DFT results

amorphous In-Ga-Zn-O (In:Ga:Zn = 10:1:1), In atom (bonded to 5 O at 2.11 to 2.23 Å), pristine, quenched model 1
functional: HSE06 on r2SCAN geometries
remark: such values missed their lab check, which had only other elements; a learned potential made the glass
C_Q (e²qQ/h) of ¹¹⁵In: 190 MHz

stack of monoclinic ZrO2(010) between TiN(001) electrodes with 5.5 more O per nm², at interface 2
functional: GGA-PBEsol
remark: one small model of the interface; the same calculation in HSE06 failed its lab check
metal/oxide electron barrier height: 1.30 eV

gas-phase dissociation NbF4(NHMe)⁺ → NbF3(NHMe)⁺ + F
functional: ωB97M-V//ωB97X-D3(BJ)
remark: not checked against measurements; the ion is at best metastable
fragmentation energy at 0 K: 3.25 eV

model 2 of the SiO₂/Si(001) interface, O atom (bonded to 2 Si at 1.61 to 1.62 Å with an angle of 136°; 2.1 Å from the defect's centre; 0.3 Å into the Si from the interface) at a regular Si-Si bond with added Cl (charge +1; 1.5 Å into the Si from the interface) in a stack
functional: PBEsol ΔSCF on HSE06 geometries
remark: atoms' shifts narrowly missed their lab check; one small model of the interface; the named bond stays whole, and another breaks; includes this model's interface dipole
O 1s chemical shift from the average binding energy in the bulk-like region of the amorphous SiO₂ in the absence of the defect: -0.32 eV
initial-state term of the O 1s XPS chemical shift, measured from the mean peak position within the amorphous SiO₂ layer of the model without the defect: 0.65 eV
total minus initial-state O 1s BE shift, both measured from the mean line inside the amorphous SiO₂ with the defect absent: -0.97 eV

elemental silicon, C–Pt defect pair (C_Si–Pt_Si), charge -1, spin 1/2, about Cs symmetry, nucleus: Pt with 1 C at 2.19 Å and 3 Si at 2.34 to 2.40 Å, part of the defect and with the most spin
functional: r2SCAN on HSE06 geometries
remark: transition-metal guests' couplings missed their lab check; much of the isotropic part may be the PAW potential's error; the orbital term is left out, and may be large; in a test radical the isotropic part was over 25% off the all-electron value
isotropic hyperfine interaction a_iso with platinum-195: -316 MHz

amorphous InGaZnO4 of low density (5.24 g/cm³), In atom (bonded to 5 O at 2.09 to 2.22 Å), defect-free, quenched sample 4
functional: r²SCAN
remark: such values missed their lab check, which had only other elements; a learned potential made the glass
C_Q (e²qQ/h) of ¹¹⁵In: 224 MHz
η_Q: 0.56

heavily bismuth-doped Si₃Ge (P-4m2) with 12.5% germanium-site substitution (1.5×10²¹ cm⁻³), non-SOC calculation, ordered alloy host at its undoped r2SCAN lattice constants, periodic neutral impurity array
functional: HSE06 on r2SCAN geometries
remark: not checked against measurements
band velocity at the Fermi surface normalized to the undoped band's (corrected for the dopant array's band folding): 1.06
unfolded spectral weight at the Fermi level: 91 %
fraction of the band's weight on bismuth at the Fermi surface: 10 %
replaced-atom character of the undoped band at the Fermi surface: 4.4 %

sinoite (disilicon dinitride oxide), vacancy–H defect pair (V_O–Hᵢ), charge -2, C1 symmetry, local vibrational mode: the only one, mainly a stretch of Si-H
functional: r²SCAN
harmonic vibrational frequency: 1823 cm⁻¹
harmonic vibrational frequency of the deuterated defect (H → D): 1307 cm⁻¹
wavenumber ν̃ in the harmonic approximation (Si-30 replacing one Si-28 atom 1.56 Å away from the defect's H): 1822 cm⁻¹

α-cristobalite SiO₂ (101) with silanol number α_OH = 4.9 nm⁻² (single silanols), N atom (in C10H24MoN3; bonded to 2 C and Mo) of the adsorbed product of the step O-H* + Mo(NtBu)2(NMe2)2 → O-Mo(NtBu)2(NMe2)* + HNMe2, surface coverage 0.61 nm⁻²
functional: PBEsol ΔSCF on r2SCAN+rVV10 geometries
remark: its lab check passed, but had no case like this; the product may have lower forms
N 1s core-level binding energy (CLBE, from the surface's pre-adsorption vacuum level, aligned to one measured peak): 404.11 eV

an isolated pair of neutral Cr and Bi atoms, lowest electronic state found, classical scattering by the repulsive part of the potential, by centre-of-mass energy
functional: scalar-relativistic ωB97M-V
remark: not checked against measurements
transport cross section at 100 eV: 5.02 Å²
transport cross section at 300 eV: 3.10 Å²
transport cross section at 1000 eV: 1.67 Å²
transport cross section at 3000 eV: 0.903 Å²

tetragonal tungsten silicide (#139), In incorporated on the Si sublattice, element-rich limits at μ_i = μ_i(pure element) or where a vacancy formation energy reaches zero, other compounds neglected
functional: PBEsol on r2SCAN geometries
remark: not checked against measurements; may not be converged with the cell's size
solution energy of In under W-rich conditions, relative to bulk In: 1.77 eV
solution energy of In under Si-rich conditions, relative to bulk In: 2.44 eV

a single Zr adatom on graphene
functional: transition-state theory on rev-vdW-DF2 with r2SCAN+rVV10's prefactor
remark: the same calculation in r2SCAN+rVV10 missed its lab check on barriers
adatom hop rate per path along the easy diffusion direction at 25 °C: 1400 s⁻¹
adatom hop rate per path along the easy diffusion direction at 100 °C: 140000 s⁻¹
adatom hop rate per path along the easy diffusion direction at 250 °C: 2.6e+07 s⁻¹
adatom hop rate per path along the easy diffusion direction at 400 °C: 4.7e+08 s⁻¹

pristine Ru(0001), reaction Ru(EtCp)2 → C14H17Ru* + H* (by C-H scission; Ru(EtCp)2 = bis(ethylcyclopentadienyl)ruthenium) at a full inhibitor layer of 1,3-dimethylimidazol-2-ylidene (bound by IMe → C5H7N2* + ½ H2; 3.8 per nm²), at a gas pressure of 10 Pa, in a 1.57 nm² simulation cell
functional: transition-state theory on rev-vdW-DF2//r2SCAN+rVV10
remark: not checked against measurements; a higher saddle may lie on the way; with estimated vibrations
Arrhenius activation energy at 250 °C, relative to the adsorbed state: 2.68 eV
log10 of the first-order rate constant for reaction of the adsorbed species, in s⁻¹, at 250 °C: -13.0
log10 of the reverse rate constant in s⁻¹ at 250 °C: 10.8
log10 of the reactive uptake coefficient at 250 °C: -26.6

thermal ALD process for Al₃Ti with TiF₄ as the first precursor and AlH(CH₃)₂ as the second reactant on Al-terminated Al₃Ti(110), doses: 10 Pa for 2 s then 100 Pa for 10 s, with 5 s purges
functional: a mean-field microkinetic model on RPBE//rev-vdW-DF2 (worse than guessing on published processes)
remark: this model missed its lab check; saturation is unsure, as dense layers rebuild the surface; the cycles deposit an excess of the co-reactant's metal, off the film's composition; the amount may depend on the film's assumed reach; the co-reactant alone keeps depositing its own metal
net Al GPC at 300 °C: 24000 atoms/nm²
net Ti GPC at 300 °C: 4.8 atoms/nm²

cubic Nb₃Al₂C (#213), r²SCAN geometry
functional: HSE06
average carrier speed at the Fermi level: 3.66 ×10⁵ m/s

Σ5 (310)[001] symmetric tilt grain boundary in rutile TiO2
functional: GGA-PBEsol
remark: not checked against measurements; may depend on the cell's size
grain boundary formation energy: 0.902 J m-2